{"compound": "YHfN2", "space_group": "No. 166", "method": "DFT-r2SCAN", "spin polarization P of the electric current (P < 0 for minority spin) [%]": 0.00, "smallest principal plasma frequency [eV]": 6.13, "ħω_p (largest principal component) [eV]": 6.83, "product of bulk resistivity and electron mean free path [10⁻¹⁶ Ω m²]": 12.1, "best-axis ρλ product [10⁻¹⁶ Ω m²]": 10.7, "product of bulk resistivity and mean free path along the least favourable axis [10⁻¹⁶ Ω m²]": 12.9}
{"compound": "Y2PtSi", "space_group": "No. 38", "method": "DFT-r2SCAN", "spin polarization P of the electric current (P < 0 for minority spin) [%]": 0.00, "smallest principal plasma frequency [eV]": 1.52, "ħω_p (largest principal component) [eV]": 3.70, "product of bulk resistivity and electron mean free path [10⁻¹⁶ Ω m²]": 23.5, "best-axis ρλ product [10⁻¹⁶ Ω m²]": 14.7, "product of bulk resistivity and mean free path along the least favourable axis [10⁻¹⁶ Ω m²]": 62.2}
{"compound": "TiSCl", "space_group": "No. 59", "method": "r2SCAN+rVV10", "spin polarization P of the electric current (P < 0 for minority spin) [%]": 0.00, "rms Fermi velocity [10⁵ m/s]": 2.55, "smallest principal plasma frequency [eV]": 0.25, "product of bulk resistivity and electron mean free path [10⁻¹⁶ Ω m²]": 46.1, "best-axis ρλ product [10⁻¹⁶ Ω m²]": 18.3, "ħω_p,a [eV]": 2.76}
{"compound": "Li2Ca2Ta3O10", "space_group": "No. 139", "method": "DFT-r2SCAN", "spin polarization P of the electric current (P < 0 for minority spin) [%]": 0.00, "smallest principal plasma frequency [eV]": 0.19, "ħω_p (largest principal component) [eV]": 3.09, "product of bulk resistivity and electron mean free path [10⁻¹⁶ Ω m²]": 42.9, "best-axis ρλ product [10⁻¹⁶ Ω m²]": 29.0, "rms Fermi velocity [10⁵ m/s]": 4.33}
{"compound": "La4C5Cl2", "space_group": "No. 12", "method": "DFT-r2SCAN", "spin polarization P of the electric current (P < 0 for minority spin) [%]": 0.00, "smallest principal plasma frequency [eV]": 2.14, "ħω_p (largest principal component) [eV]": 2.92, "product of bulk resistivity and electron mean free path [10⁻¹⁶ Ω m²]": 30.5, "best-axis ρλ product [10⁻¹⁶ Ω m²]": 25.9, "product of bulk resistivity and mean free path along the least favourable axis [10⁻¹⁶ Ω m²]": 44.6}
{"compound": "Nb5Te4", "space_group": "No. 87", "method": "DFT-r2SCAN", "spin polarization P of the electric current (P < 0 for minority spin) [%]": 0.00, "smallest principal plasma frequency [eV]": 2.47, "ħω_p (largest principal component) [eV]": 3.16, "product of bulk resistivity and electron mean free path [10⁻¹⁶ Ω m²]": 24.3, "best-axis ρλ product [10⁻¹⁶ Ω m²]": 16.6, "product of bulk resistivity and mean free path along the least favourable axis [10⁻¹⁶ Ω m²]": 31.7}
{"compound": "Rb5Sb2As2", "space_group": "C2/m", "method": "DFT-r2SCAN", "spin polarization P of the electric current (P < 0 for minority spin) [%]": 0.00, "smallest principal plasma frequency [eV]": 0.28, "ħω_p (largest principal component) [eV]": 1.71, "product of bulk resistivity and electron mean free path [10⁻¹⁶ Ω m²]": 115.3, "best-axis ρλ product [10⁻¹⁶ Ω m²]": 44.4, "rms Fermi velocity [10⁵ m/s]": 2.57}
{"compound": "ScMo", "space_group": "No. 129", "method": "DFT-r2SCAN", "spin polarization P of the electric current (P < 0 for minority spin) [%]": 0.00, "smallest principal plasma frequency [eV]": 2.64, "ħω_p (largest principal component) [eV]": 4.39, "product of bulk resistivity and electron mean free path [10⁻¹⁶ Ω m²]": 14.1, "best-axis ρλ product [10⁻¹⁶ Ω m²]": 11.5, "product of bulk resistivity and mean free path along the least favourable axis [10⁻¹⁶ Ω m²]": 25.9}
{"compound": "YRh2Si", "space_group": "No. 225", "method": "DFT-r2SCAN", "spin polarization P of the electric current (P < 0 for minority spin) [%]": 53, "smallest principal plasma frequency [eV]": 4.17, "ħω_p (largest principal component) [eV]": 4.17, "product of bulk resistivity and electron mean free path [10⁻¹⁶ Ω m²]": 13.9, "best-axis ρλ product [10⁻¹⁶ Ω m²]": 13.9, "product of bulk resistivity and mean free path along the least favourable axis [10⁻¹⁶ Ω m²]": 13.9}
{"compound": "BaGa", "space_group": "No. 166", "method": "r2SCAN+rVV10", "spin polarization P of the electric current (P < 0 for minority spin) [%]": 0.00, "rms Fermi velocity [10⁵ m/s]": 3.65, "smallest principal plasma frequency [eV]": 1.46, "product of bulk resistivity and electron mean free path [10⁻¹⁶ Ω m²]": 77.6, "best-axis ρλ product [10⁻¹⁶ Ω m²]": 70.0, "product of bulk resistivity and mean free path along the least favourable axis [10⁻¹⁶ Ω m²]": 99.2}